DFT results

Q: What does EAM (force field) give for Co<sub>4</sub>Pt<sub>4</sub>Ni (110) [I4/mmm] (11.2 Å thick film)?
A: The surface energy γ is 2.42 J/m².

Q: What does r2SCAN+D3(BJ) give for Sn<sub>2</sub>Si<sub>5</sub>C<sub>6</sub>Ge [P1]?
A: The electronic density of states near the Fermi level (within about 0.4 eV) is 0.091 states/eV per atom.

Task: estimate the vdW-DF2 result for Co substituting for Ge (4-fold site) in Ge3N4 [I41/amd] (1 in 12) (remark: doubtful).
Answer: substitution energy 1.91 eV

Task: estimate the vdW-DF-C09 result for a neutral missing Se atom (site 4 of 7) in BaAl<sub>4</sub>Se<sub>7</sub> [Pc] (supercell size: 24 atoms).
Answer: calculated width of the largest electronic gap close to E<sub>F</sub> 2.092 eV and calculated highest occupied to lowest unoccupied eigenvalue gap 2.092 eV

Task: estimate the r2SCAN+rVV10 result for a neutral missing Ni atom (8-fold site) in LaPdNi<sub>4</sub> [Cmmm] (pure-element reservoirs, 36-atom supercell) (remark: doubtful: a label or description may not fit the structure that was computed).
Answer: formation energy E<sub>f</sub> 1.70 eV

Task: estimate the LDA result for Sc6SiSe5 [C2/m].
Answer: electronic density of states near the Fermi level (within about 0.4 eV) 0.482 states/eV per atom

Task: estimate the PBEsol result for a (11-20) thin film of LaIrZn (about 11 Å thick, with cobalt in place of the outermost iridium).
Answer: electronic density of states near the Fermi level (within about 0.2 eV) 0.679 states/eV per atom

Task: estimate the WC result for Nb substituting for Ti (next to 8 Rh and 4 Ti) in Ti3IrRh2 [P4/mmm] (1 in 12).
Answer: electronic density of states near the Fermi level (within about 0.4 eV) 0.990 states/eV per atom

Q: What does rVV10 give for Sb at the Te position (site 1 of 4) in PtSTe [Pm] (substituted fraction x = 1/8)?
A: The electronic density of states near the Fermi level (within about 0.4 eV) is 0.325 states/eV per atom.

Task: estimate the r2SCAN+D3(BJ) result for Ni<sub>2</sub>CuTeS<sub>5</sub> [Cm].
Answer: volume per atom 16.6 Å3/atom

Task: estimate the LDA result for Ru<sub>3</sub>Pt<sub>5</sub> (110) [P4/mmm] (9.6 Å thick film).
Answer: calculated E<sub>gap</sub> 0.00 eV

Task: estimate the PBEsol result for a neutral missing O atom (site 2 of 2) in PtNi<sub>3</sub>O<sub>6</sub> [R3] (supercell size: 40 atoms).
Answer: calculated highest occupied to lowest unoccupied eigenvalue gap 0.000 eV